formula  space group  functional  E_form [eV/atom]
LiEuPSe4  Ama2  r2SCAN+rVV10  -1.05
Ni6Ga8Si  R-3  r2SCAN meta-GGA  -0.43
YZnInTe3  Pnma  r2SCAN+rVV10  -0.92
La2YPt4Ge3  P-4m2  r2SCAN meta-GGA  -1.06
Ba2MgV2Si4O14  P1  r2SCAN+U  -3.00
Na2Tl3GaI6  C2/m  r2SCAN+rVV10  -0.88
HfZrTiAg  P4mm  r2SCAN meta-GGA  -0.04
VFe11Si4  R-3m  r2SCAN meta-GGA  -0.24
Ti3Nb4V2  P-1  r2SCAN meta-GGA  0.05
Tm2CrS4  Pca2_1  r2SCAN meta-GGA  -1.95
Cu2CdCl4  P-42m  r2SCAN meta-GGA  -0.87
La2YAg  P4mm  r2SCAN meta-GGA  -0.15